Calculated properties

Task: estimate the SevenNet-l3i5 (machine-learned potential) result for Re2CoGa (F-43m) (remark: without LO-TO splitting).
Answer: highest-frequency Γ mode without LO–TO splitting 179 cm-1

Task: estimate the r²SCAN result for tetragonal Ba2FO3Sc (P4/nmm).
Answer: low-frequency dielectric constant 17.8

Task: estimate the AM05 result for tetragonal AgTaTiW (P4mm).
Answer: volume per atom 16.5 Å^3/atom

Task: estimate the HLE16 result for rhombohedral Cd7S5Te2 (R3m).
Answer: computed Eg (direct) 1.062 eV